First-principles data

* gas-phase ion-pair formation e⁻ + GeHEt3 → GeEt3⁺ + H⁻ + e⁻: PBE0-D3(BJ)//ωB97X-D3(BJ) (remark: not checked against measurements) thermochemical threshold energy at 0 K 8.92 eV
* M-phase (P21/c) ZrO$_{2}$ ($\bar{1}$11) film with 6 layers of metal ions and vacuum on both sides, bare, doped with 1 Sr for Zr and 1 O vacancy per 44 Å² cell, dopants in the middle layers: r²SCAN+rVV10 (remark: not checked against measurements) solution energy (taking up rock-salt SrO and giving off monoclinic ZrO2) 1.532 eV per Sr, magnitude of the change on doping in the vacuum-level step 0.04 eV
* aqueous cleavage of the Si-O bond of Si(OH)2-O in the ring Si(OH)2O(Si(OH)2O) (a cluster model of strained SiO2) by OH⁻, 3 further explicit waters, etchant at 1 mol/L, associative path: ωB97M-V/SMD//B3LYP-D4 (remark: this method missed its lab check) Gibbs energy barrier at 25 °C (largest rise from the reactants or any minimum reached first) 44.2 kJ/mol, log10 of the Eyring rate per bond in s⁻¹ (25 °C, 1 mol/L of etchant) 5.0
* B19 MoRh: RPBE (remark: not checked against measurements; the lattice has imaginary phonons at 295 K in one or more functionals) Fermi surface area summed over both spins 46.9 Å⁻², mean Fermi velocity 5.89 ×10⁵ m/s, density of states at the Fermi level 0.794 states/(eV atom)
* amorphous Ta$_{2}$O$_{5}$ surface with an OH density of 4.7 nm⁻², reaction Ru(tmm)(CO)3 → Ru(tmm)(CO)2* + CO (Ru(tmm)(CO)3 = tricarbonyl(trimethylenemethane)ruthenium) at a full inhibitor layer of ethanol (bound by EtOH + OH* → C2H5O* + H2O; 4.7 per nm²), 1.27 nm² cell: HSE06-D3(BJ)//r²SCAN+rVV10 (remark: not checked against measurements; a surface atom is drawn up, over an unknown barrier; from a constrained structure, not a true saddle; one patch of a glass that a learned potential made; the slab has a lower form) transition-state energy (relative to the separated reactants) 3.23 eV, activation barrier (from the adsorbed state) 3.77 eV, shift of the transition-state energy by the inhibitor (inhibited less uninhibited surface, each at its best site) 2.58 eV
* a-SiO$_{2}$, one NO molecule, at one cell's lowest site, centred 3.02 Å from the nearest atom of the undisturbed glass, closest contact N to O 2.86 Å: r²SCAN on r²SCAN+rVV10 geometries (remark: not checked against measurements; a learned potential made the glass; the search can miss sites where the gas takes an electron or reacts) solution energy (from the free gas, negative if bound) -0.12 eV
* amorphous mixed oxide of indium, gallium and zinc in the atomic proportions 5:1:6, O atom (bonded to 2 In and 2 Zn at 1.99 to 2.22 Å), defect-free, quenched sample 4: r²SCAN with semicore states (remark: such values missed their lab check; a learned potential made the glass) quadrupole coupling C_Q of ¹⁷O 1.40 MHz
* one H2 molecule on free-standing graphene with a single C vacancy, dissociated and chemisorbed: r²SCAN+rVV10 (remark: one such state, which may not be the lowest) net spin moment 2 μB
* bare (110) face of molybdenum, reaction C4H7O* + H2O → butanal + OH* at a full inhibitor layer of butanal (bound by butanal → C4H7O* + ½ H2; 5.9 per nm²), 1.54 nm² cell: r²SCAN+rVV10 (remark: the reference surface relaxed to a lower form) Bader charge of the reacting C atom at the transition state -0.19 e, Bader charge of the reacting H atom at the transition state 0.48 e
* CHCHCHC* dissociation to CHCHC* + CH* over the Ru/Si-terminated CsCl-type RuSi(110) slab: harmonic transition-state theory on RPBE//rev-vdW-DF2 log10 of the forward rate constant in s⁻¹ (200 °C) -2.8, log10 of the forward rate constant in s⁻¹ (300 °C) 0.0, log10 of the forward rate constant in s⁻¹ (400 °C) 1.9, log10 of the backward rate constant in s⁻¹ (300 °C, per site at unit coverages) 2.6
* gas-phase dissociation SiCl3(OtBu) → SiCl3 + OtBu: B2GP-PLYP-D3(BJ)//ωB97X-D3(BJ) (remark: not checked against measurements) bond dissociation energy at 0 K 5.13 eV
* gas-phase reaction SiMe3Br → SiMe3 + Br: ωB97M-V//PBE0-D3(BJ) bond dissociation enthalpy at 298 K 421.2 kJ/mol, Gibbs energy of reaction at 298 K and 1 bar 380 kJ/mol, Gibbs energy of reaction at 500 K and 1 bar 352 kJ/mol, Gibbs energy of reaction at 700 K and 1 bar 324 kJ/mol
* gas-phase reaction HfCl4 + SiH(OSiH3)3 → Hf(Si(OSiH3)3)Cl3 + HCl, second reactant: a molecular model of a hydride; surface modeled: silica: collision-limit rate theory on ωB97M-V//ωB97X-D3(BJ) (remark: not checked against measurements; no saddle was found, and the real rate may be far lower; the new group bends back onto the metal, which a surface may not allow; one step's saddle wasn't found in DFT) log10 of an upper bound on the rate constant in cm³ molecule⁻¹ s⁻¹ (100 °C, high-pressure limit) -40.8, log10 of an upper bound on the rate constant in cm³ molecule⁻¹ s⁻¹ (200 °C, high-pressure limit) -34.4, log10 of an upper bound on the rate constant in cm³ molecule⁻¹ s⁻¹ (300 °C, high-pressure limit) -30.2, log10 of an upper bound on the rate constant in cm³ molecule⁻¹ s⁻¹ (400 °C, high-pressure limit) -27.2
* the aqueous equilibrium [Zn(H2O)6]²⁺ + HS⁻ ⇌ [Zn(HS)(H2O)4]⁺ + 2 H2O, ligand, in any protonation state: sulfide: r²SCAN-D4/SMD//B3LYP-D4 with 12 explicit outer waters (remark: the same calculation in ωB97M-V/SMD missed its lab check; the method's mean absolute error on like measurements is 1.9 log units) log10 of the binding constant at 25 °C 5.8
* adsorbate-free Ru (0001) facet, S atom (in C6H5S; bonded to C, and to 2 Ru of the surface) of reacted PhSH (split into C6H5S (on Ru) and H (on Ru)), coverage 0.99 per nm²: r²SCAN ΔSCF on r²SCAN+rVV10 geometries (remark: its lab check passed, but had no case like this; other products may be lower) core-level S 2p3/2 binding energy (from the Fermi level, calibrated to one measured line) 162.40 eV
* gas-phase reaction RhCp(cod) + NH3 → Rh(NH2)(cod) + CpH, cod: 1,5-cyclooctadiene: ωB97M(2)//PBE0-D3(BJ) (remark: not checked against measurements; the saddle lies below the separated products; the barrier from the reactants' complex may be much higher) activation enthalpy at 298 K (one step, from separated reactants) 168.5 kJ/mol
* hexagonal lanthanum oxide, Ge-on-La substitution (GeLa), charge -1, atom: O with 1 Ge at 1.91 Å and 3 La at 2.48 to 2.62 Å, 1.9 Å from the defect: r²SCAN ΔSCF (remark: such values missed their lab check) core-level O 1s binding-energy shift (relative to the same site in the perfect crystal) 0.36 eV, core-level O 1s binding-energy shift (relative to the mean over O's sites in the perfect crystal) 0.49 eV, initial-state part of the O 1s shift (relative to the same site in the perfect crystal) 0.43 eV, final-state (screening) part of the O 1s shift (relative to the same site in the perfect crystal) -0.07 eV
* hybrid organosilica glass (SiCOH) with CH$_{2}$ substituted for one in four bridging oxygens (simulation cell Si$_{32}$C$_{16}$O$_{48}$H$_{32}$), one CH4 molecule, at one cell's bottleneck, centred 1.63 Å from the nearest atom of the undisturbed glass, closest contact H to H 1.97 Å: r²SCAN on r²SCAN+rVV10 geometries (remark: not checked against measurements; the glass is a bond-switching model; one of the path's saddles is unconfirmed, so the barrier may be too low) barrier to permeation (highest point of the easiest path through the glass, relative to the free gas) 0.60 eV, barrier to diffusion (highest point of the easiest path through the glass, relative to the lowest site) 0.71 eV
* gaseous Rh(SiH2Cl)(MeCp)Cl: ωB97X-D3(BJ) dipole moment 5.93 D
* cubic yttrium oxide [No. 206], H at an interstitial site (H$_\text{i}$), charge -1, C3 symmetry: RPBE at r²SCAN's lattice mean distance from H to 4 Y neighbours (for the defect's H) 2.304 Å
* amorphous HfO$_{2}$ surface with an OH density of 6.7 nm⁻², reaction O-H* + HfCp2Me2 → O-Hf(C5H5)Me2* + CpH (HfCp2Me2 = bis(cyclopentadienyl)dimethylhafnium) at a full inhibitor layer of butanethiol (bound by BuSH + OH* → C4H9S* + H2O; 3.3 per nm²), 1.19 nm² cell: optB88-vdW//r²SCAN+rVV10 (remark: not checked against measurements; a surface atom is drawn up, over an unknown barrier; an unconfirmed saddle; one patch of a glass that a learned potential made) transition-state energy (relative to the separated reactants) 1.73 eV, activation barrier (from the adsorbed state) 2.66 eV, shift of the transition-state energy by the inhibitor (inhibited less uninhibited surface, each at its best site) 1.82 eV
* silicon interstitial in the subsurface region of Ir(111), 1.7 Si atoms/nm², most stable site 2.15 to 4.3 Å deep: rev-vdW-DF2 (remark: metastable, as a structure with a displaced host atom lies over 1 eV lower) vibrational frequency of Si in the fixed host (lowest of three modes) 487 cm⁻¹, vibrational frequency of Si in the fixed host (middle of three modes) 489 cm⁻¹, vibrational frequency of Si in the fixed host (highest of three modes) 543 cm⁻¹
* silicon carbide [No. 186], substitutional Ge on the C site at the (4,4) quadruple Shockley stacking fault on the (0001) plane, 4H polytype, Zhdanov numbers counted towards the Si face, charge 0: r²SCAN (VASP) (remark: not checked against measurements) segregation energy (on the site nearest the fault plane, negative if bound, from the bulk's cubic site) 0.001 eV
* N dangling bond (backed by two Al and one Ga) with O in place of the N near the interface of SiO2 on the polar faces of Al0.25Ga0.75N, 1.0 Å into the Al0.25Ga0.75N from interface 2, the N face, (000-1), of Al0.25Ga0.75N against SiO2: HISS (remark: one site in one model; shallow levels aren't counted) stable charge across the gap of Al0.25Ga0.75N 0.00 e
* gaseous HfCp2Me2, name: bis(cyclopentadienyl)dimethylhafnium: ωB97X-D3(BJ) Hirshfeld charge on the Hf atom 0.53 e, Hirshfeld charge on each cyclopentadienyl ligand -0.03 e, Hirshfeld charge on each methyl ligand -0.24 e
* monoclinic gallium oxide, Mg–H defect pair (Mg$_\text{Ga}$–H$_\text{i}$), charge +1, spin 1/2, on the Ga site with 6 O at a mean 2.00 Å, about C1 symmetry, nucleus: Ga with 4 O at 1.80 to 1.92 Å, 1.92 Å from the atom with the most spin: HSE06 (remark: the isotropic part lacks core polarization) isotropic ⁶⁹Ga hyperfine coupling a -76.2 MHz, axial ⁶⁹Ga hyperfine coupling b (A∥ = a + 2b) 2.18 MHz
* Ge–Te bond oxidation in GeH$_{2}$(OH)-TeGeH$_{3}$ (GeTe cluster model) by aqueous Br$_{2}$, 3 further explicit waters, etchant at 1 mol/L, multistep oxidation: B3LYP-D4/C-PCM (remark: this method missed its lab check; rough, as its top isn't a saddle) Gibbs energy rise at 25 °C (between the two points that set ωB97M-V's barrier) 20.8 kJ/mol
* rhombohedral barium titanate, Sr-on-Ba substitution (SrBa): r2SCAN (remark: this charge state isn't settled) Bader charge of the Sr atom (defect charge +2) 1.65 e
* reaction Rh(hfac)* → Rh(CF3C(O)CC(CF3)O)* + H* on Rh(111), hfac: hexafluoroacetylacetonate: rev-vdW-DF2 (remark: this method puts whole depositions too far uphill) reaction energy (each species adsorbed separately) -0.08 eV
* EtSH adsorbed on amorphous Si3N4 with 4.3 NH2 and 4.3 NH per nm², coverage 0.86 per nm², intact: rev-vdW-DF2//r²SCAN+rVV10 (remark: not checked against measurements; one small patch, and a learned potential made the glass; the surface is metastable, as it has a lower form) adsorption energy (negative if bound) -0.62 eV
* monoclinic ZrO2 [P21/c], Cl on O's site, charge +2, spin 1/2, on the O site with 3 Zr at a mean 2.09 Å, about C1 symmetry, nucleus: O with 3 Zr at 2.06 to 2.15 Å, 2.66 Å from the atom with the most spin: HSE06 (remark: this charge is never the stable one) net p spin on the atom (in its PAW sphere) 0.027 electrons
* amorphous mixed oxide of indium, gallium and zinc in the atomic proportions 1:3:6, Ga atom (bonded to 4 O; 2.34 Å from the defect) at interstitial H (charge -1; as H on metal; nearest metals Zn at 1.6 Å, Zn at 1.7 Å, Ga at 2.3 Å, Zn at 2.8 Å and In at 3.1 Å): LAK on r²SCAN geometries (remark: such values missed their lab check; a learned potential made the glass; usually not the lowest form at this charge) quadrupole coupling C_Q of ⁷¹Ga -14.1 MHz